Computed values

The reaction [C6H15O3Si]* + Ru(PhEt)(Et-chd) → [C6H15O3Si]Ru(PhEt)* + Et-chd (Ru(PhEt)(Et-chd) = (1-ethyl-1,4-cyclohexadiene)(ethylbenzene)ruthenium) at a full inhibitor layer of trimethoxy(propyl)silane (bound by Si(nPr)(OMe)3 → SiC6H15O3* + ½ H2; 1.9 per nm²) on bare ruthenium(0001) (1.57 nm² cell, gas at 10 Pa) was studied in transition-state theory on optB88-vdW//r²SCAN+rVV10 (remark: not checked against measurements; a spectator ligand has slipped on or left its metal; from a constrained structure, not a true saddle; the products lie above the transition state; with estimated vibrations), where its log10 of the net rate per site in s⁻¹, ignoring competing reactions (150 °C) equals -19.1, its log10 of the net rate per site in s⁻¹, ignoring competing reactions (250 °C) equals -14.7 and its log10 of the net rate per site in s⁻¹, ignoring competing reactions (350 °C) equals -11.7.

Within transition-state theory on HSE06-D3(BJ)//r²SCAN+rVV10, the reaction [C6H6N]* + Hf(OiPr)4 → OiPr* + [C6H6N]Hf(OiPr)3 (Hf(OiPr)4 = tetraisopropoxohafnium) at a full inhibitor layer of aniline (bound by aniline + OH* → C6H6N* + H2O; 4.2 per nm²) on amorphous HfO2 with 6.7 OH per nm² (1.19 nm² cell, gas at 10 Pa) (remark: not checked against measurements; crowded by its periodic images; from a constrained structure, not a true saddle; one patch of a glass that a learned potential made; the separated products may be too high; with estimated vibrations) is found to have a log10 of the net rate per site in s⁻¹, ignoring competing reactions (150 °C) of -15.3, a log10 of the net rate per site in s⁻¹, ignoring competing reactions (250 °C) of -13.4 and a log10 of the net rate per site in s⁻¹, ignoring competing reactions (350 °C) of -12.0.

The reaction Mo(CO)6 → Mo(CO)5* + CO* at a full inhibitor layer of hexafluoroacetylacetone (enol) (bound by Hhfac → C5HO2F6* + ½ H2; 2.8 per nm²), less one molecule per cell, on clean TiN(100) (1.78 nm² cell, gas at 10 Pa) was studied in transition-state theory on r²SCAN+rVV10 (remark: not checked against measurements; its electronic state is in doubt; the product can fall back, so it assumes a further step that takes 1 s; with estimated vibrations), where its log10 of the net rate per site in s⁻¹, ignoring competing reactions (150 °C) equals -15.8, its log10 of the net rate per site in s⁻¹, ignoring competing reactions (250 °C) equals -15.8 and its log10 of the net rate per site in s⁻¹, ignoring competing reactions (350 °C) equals -15.8.

The reaction Mo(C6H6)(C6H6·H)* + H2 → Mo(C6H6·H)(H2)* + C6H6 (with the co-reactant's H-H bond parted) on methylated amorphous SiO2 (a model of SiOCH), with 2.8 Si-CH3 and 1.4 OH per nm², carrying the product of O-H* + Mo(C6H6)2 → O-Mo(C6H6)(C6H6·H)* (1.45 nm² cell, gas at 10 Pa) was studied in transition-state theory on rev-vdW-DF2//r²SCAN+rVV10 (remark: not checked against measurements; a lower path may exist; one patch of a glass that a learned potential made; the adsorbed product is no minimum; the slab may have a lower form), where its log10 of the net rate per site in s⁻¹, ignoring competing reactions (150 °C) equals -5.9, its log10 of the net rate per site in s⁻¹, ignoring competing reactions (250 °C) equals -4.1, its log10 of the net rate per site in s⁻¹, ignoring competing reactions (350 °C) equals -2.9 and its log10 of the net rate per site in s⁻¹, ignoring competing reactions (450 °C) equals -1.9.